Calculated properties

r2SCAN meta-GGA gives MgScGaHfO6 in R3 (NSP calculation) a ΔHf of -3.2 eV atom⁻¹. r2SCAN meta-GGA gives DyMn4Si2 in P42/mnm a volumetric mass density of 6.53 g cm⁻³, a signed distance to the hull of all other phases (positive above) of -29 meV atom⁻¹ and a total DOS at the Fermi energy of 0.49 per eV per atom. r2SCAN meta-GGA predicts that SrBi2MgSe5 in Pnma (NSP calculation) has an atomic volume of 28 A^3/atom. When ZrS2 (P-3m1) is measured, the formation enthalpy is -135.3 kcal/mol (298 K). r2SCAN meta-GGA predicts that 1T-zirconium disulfide has a ΔHf of -1.8 eV atom⁻¹. r2SCAN+D4 predicts that TeSe2 in C2 has a volumetric mass density of 5.36 g cm⁻³ and a signed distance to the hull of all other phases (positive above) of -4 meV atom⁻¹. r2SCAN meta-GGA predicts that the (11-21) surface of Ti3NbMn6Al2 in P3m1 has a surface formation energy of 2.1 J m-2. r2SCAN+rVV10 gives CrRuO5 in P-1 a max. atomic moment of 1.84 μ_B, a saturation magnetisation μ_0M_s of 0.14 T and an abs((N_↑ − N_↓)/(N_↑ + N_↓)) at EF of 98 %. r2SCAN meta-GGA predicts that CaVO3F in C2/m has a net magnetization of 0.0 μ_B/atom. PBEsol+DMFT at 600 K, paramagnetic predicts that MgNiO(BO3) in Pnma has a largest instantaneous local magnetic moment along one axis from DMFT of 1.41 μ_B, a largest dynamically screened local magnetic moment along a single axis in the paramagnetic phase (DMFT) of 0.93 μ_B and an Eg (DMFT, paramagnetic) of 0.0 eV. r2SCAN meta-GGA predicts that WFe4SiB2(101) in I4/mcm has a workfunction of 4.5 eV. r2SCAN meta-GGA predicts that TlMnO3 in Pnma has a max. atomic moment of 3.34 μ_B, a saturation magnetisation μ_0M_s of 0.81 T, an abs((N_↑ − N_↓)/(N_↑ + N_↓)) at EF of 71 % and a FM stabilisation energy against the most favourable competing order of 21 meV per magnetic atom. r2SCAN+rVV10 predicts that Ga2TaSe5 in P1 has a calculated electronic band gap of 0.2 eV. r2SCAN meta-GGA predicts that Pt2FeGa in I4/mmm has a calculated electronic band gap of 0.0 eV. r2SCAN meta-GGA predicts that Ba2HfReN5 in Cmcm has an atomic volume of 18 A^3/atom. r2SCAN meta-GGA predicts that Cr2TeSe in P-6m2 has a bulk modulus K of 74 GPa. r2SCAN meta-GGA gives CaZn3S4 in P3m1 a net magnetization of 0.0 μ_B/atom. r2SCAN+U gives V2SiO4 in Fddd an atomic volume of 11 A^3/atom. r2SCAN+U predicts that GaTi3O6 in C2 has a max. atomic moment of 0.67 μ_B, a saturation magnetisation μ_0M_s of 0.00 T and a FM stabilisation energy against the most favourable competing order of -4 meV per magnetic atom. r2SCAN meta-GGA predicts that YTi3Mo2Fe12(0001) in P-62m has a surface formation energy of 2.5 J m-2. r2SCAN meta-GGA gives CaIr3 in Cmcm an atomic volume of 18 A^3/atom. r2SCAN+rVV10 gives Mn2FeBr6 in Pnnm a max. atomic moment of 4.44 μ_B, a saturation magnetisation μ_0M_s of 0.00 T and a FM stabilisation energy against the most favourable competing order of -62 meV per magnetic atom. r2SCAN meta-GGA gives Na2BaSiO4 in I-42m a volumetric mass density of 4.07 g cm⁻³, a signed distance to the hull of all other phases (positive above) of 32 meV atom⁻¹ and a cohesive energy of 5.20 eV atom⁻¹. r2SCAN meta-GGA predicts that Sc6Ge in Pbcm has a net magnetization of 0.0 μ_B/atom. r2SCAN meta-GGA predicts that LaSc2Ge3 in Cmcm (remark: the magnetic order is undecided) has a max. atomic moment of 0.18 μ_B, a saturation magnetisation μ_0M_s of 0.04 T, an abs((N_↑ − N_↓)/(N_↑ + N_↓)) at EF of 9 % and a FM stabilisation energy against the most favourable competing order of 0.0 meV per magnetic atom.